Computed values

Compound & Space group & Method & Remark & Energy relative to the ordered P42/mnm structure [meV/atom] \\
\hline
Ta$_2$PdO$_6$ & Cmmm & LAK & doubtful: it includes the strain energy of another functional's geometry & 50.23 \\